DFT results

compound & case & functional & remark & quadrupole coupling C_Q of ⁷¹Ga [MHz] \\
\hline
amorphous InGaZnO4 with a low mass density of 4.75 g cm⁻³ & Ga atom (bonded to 4 O; 3.95 Å from the defect) at interstitial H (charge -1; as a hydroxyl; nearest metals Ga at 2.4 Å, Zn at 2.5 Å, In at 2.5 Å, Zn at 3.0 Å and In at 3.0 Å) & HSE06 on r²SCAN geometries & such values missed their lab check; a learned potential made the glass; it may ionize in a larger cell; metals trap two of the electrons, and in HSE06 such forms are almost never as stable as charge +1 & 29.2 \\